* reaction Rh(CH2CHCHCH2)Cp(g) + 9 HCOOH(g) → Rh(s) + 18 CO(g) + 29/2 H2(g): CCSD(T) with measured sublimation enthalpies reaction enthalpy at 298 K 11.65 eV
* oxygen interstitial near the heterointerface of an amorphous HfO₂ film on amorphous InGa₃Zn₂O₈, site 1.0 Å deep on the a-InGa₃Zn₂O₈ side of interface 2, coordination 1 Hf + 1 In + 2 O for q = +2, 2 Hf + 1 In for q = -2: r2SCAN (remark: one site in one model; a metastable level in HSE06; the glass itself may hold the carrier; the defect moves or rebonds away from this site; not converged with the cell's size; the same calculation in HSE06 missed its lab check) transition level above valence band of amorphous InGa3Zn2O8 (-1/-2) 0.74 eV
* oxidation of the Si–Ge bond in SiH(OH)₂-GeH₃ (a cluster model of SiGe) by aqueous H₂O₂ in the presence of HF, stepwise oxidation mechanism, with 3 additional explicit waters, etchant as a preformed complex at 1 M: ωB97M-V/SMD//B3LYP-D4 (remark: this method missed its lab check; ωB97M-V's barriers for Ge and SiGe are far above those from measured etch rates) gas-phase electronic part of the Gibbs energy barrier at 25 °C 12.9 kJ/mol, continuum solvation part of the Gibbs energy barrier at 25 °C 29.4 kJ/mol, zero-point part of the Gibbs energy barrier at 25 °C -3.1 kJ/mol, thermal enthalpy part of the Gibbs energy barrier at 25 °C 2.3 kJ/mol, entropic (-TΔS) part of the Gibbs energy barrier at 25 °C 43.8 kJ/mol
* Zn₂SiO₄ glass, reaction Zn-O + H2 → Zn-H + H-O of one molecule with one Zn-O bond, site: one bond selected for low TS energy, length: 3.36 Å, attacked Zn neighbours: 3 O, leaving O neighbours: 1 Si + 2 Zn, angles to the bond at O: 65°, 113°, 139°: PBE0-D3(BJ) on r²SCAN+rVV10 geometries (remark: the same calculation in r2SCAN+rVV10 missed its lab check on reaction energies; a learned potential made the glass; other bonds change too; the search is unsure in glasses with a metal; reducing the cations instead may be far more favourable; the attacked bond doesn't fully break; counted from a lower form of the glass) reaction energy (from the free gas and the empty glass, negative if favourable) -0.62 eV
* gaseous PH2(SiH3), name: (silyl)phosphine: binary-encounter-Bethe (BEB) theory on Hartree-Fock orbitals with an ωB97M-V threshold (remark: this method missed its lab check) peak total electron-impact ionization cross section 8.84 Å²
* exchange reaction SnCl₂(g) + BBr₃(g) → SnBrCl(g) + BBr₂Cl(g): r²SCAN-D4//ωB97X-D3(BJ) (remark: not checked against measurements) transition-state enthalpy at 298 K (relative to the separated reactants, singlet path, step 1 of 2) -13.6 kJ/mol
* amorphous Ga-Zn oxide (Ga:Zn = 1:1), Ga atom (bonded to 4 O; 3.52 Å from the defect) at an O vacancy (charge 0; the missing O was bonded to 2 Ga and 1 Zn; nearest metals Ga at 1.4 Å, Zn at 1.8 Å, Ga at 2.0 Å, Zn at 3.1 Å and Zn at 3.2 Å): r2SCAN (remark: not checked against measurements; a learned potential made the glass; with the core hole its sign may differ) initial-state Ga 1s binding-energy shift (relative to its element's mean in the defect-free film) -0.25 eV, initial-state Ga 1s binding-energy shift (relative to the same atom without the defect) 0.04 eV
* exchange reaction VOCl₃(g) + Al(C₂H₅)₃(g) → VO(C₂H₅)Cl₂(g) + Al(C₂H₅)₂Cl(g): PBE0-D3(BJ)//ωB97X-D3(BJ) (remark: not checked against measurements; a lower saddle may exist; one step's saddle wasn't found in DFT) transition-state enthalpy at 298 K (relative to the separated reactants, singlet path, step 1 of 2) -25.1 kJ/mol